{"formula": "LiNbO3-type LiTaO₃", "case": "vanadium-for-tantalum substitution", "xc": "r2SCAN", "r_min(V–O), charge state q = +4 [Å]": 1.67, "displacement of V from the lattice site in charge state +4 [Å]": 0.64, "r_min(V–O), charge state q = +3 [Å]": 1.72, "displacement of V from the lattice site in charge state +3 [Å]": 0.59, "r_min(V–O), charge state q = +2 [Å]": 1.72, "displacement of V from the lattice site in charge state +2 [Å]": 0.33}